Simulation summary

Crystal & System & Method & Remark & Trap energy ET − EV for the +1/0 transition, with respect to the Al0.25Ga0.75N valence band [eV] \\
\hline
interstitial H near Si3N4 on polar Al0.25Ga0.75N faces & Si3N4 side of interface 2 between N-polar Al0.25Ga0.75N(000-1) and amorphous Si3N4, depth 5.7 Å, coordinated by 1 N in the +1 charge state and 1 Si in the -1 state & DFT-r2SCAN & one site in one model; one charge is only metastable; its rebonding leaves an atom further out short of a bond; the H stays a proton, with its electrons on the stack's own atoms; the same calculation in HSE06 missed its lab check & 3.82 \\